formula & space group & method & result \\
\hline
K$_4$TlBr$_5$ & I4/m & r2SCAN+rVV10 & electron mass (in the ab plane) 46 m_e; electron mass (along c) 0.19 m_e \\
KAcZnS3 & P21/m & HSE & theoretical least direct gap 3.62 eV; theoretical band gap with spin-orbit coupling 3.58 eV; theoretical least direct gap with spin-orbit coupling 3.58 eV \\
KCaI$_2$Br & P2$_1$/m & r2SCAN+rVV10 & mean electron effective mass 0.77 electron masses \\
Ca$_4$Au$_5$Ga$_3$ & Cm & r²SCAN & elastic constant (C44) 27.3 GPa; elastic constant (C55) 28.7 GPa; elastic constant (C66) 25.4 GPa; elastic constant (C15) -6.0 GPa; elastic constant (C25) -14.8 GPa; elastic constant (C35) -6.1 GPa \\